amorphous oxide of In and Ga in the atomic ratio 2:1, O atom (bonded to 2 In and 2 Ga at 1.95 to 2.37 Å), quenched structure 4, no defects by LAK on r2SCAN geometries (remark: such values missed their lab check; a learned potential made the glass) -> quadrupole coupling C_Q of ¹⁷O -2.13 MHz
A-La2O3, Si substituting for La next to N substituting for O (SiLa–NO), charge -2, at a 6-fold site of O, C1 but nearly Cs symmetry, local vibrational mode: the 2nd highest of 3, mainly a stretch of O-Si by DFT-r2SCAN (remark: its lab check passed, but had no case like this) -> harmonic wavenumber 612 cm-1, harmonic wavenumber (³⁰Si in place of ²⁸Si at the defect's Si) 606 cm-1, harmonic wavenumber (¹⁸O in place of ¹⁶O at an O 1.76 Å from the defect's Si) 595 cm-1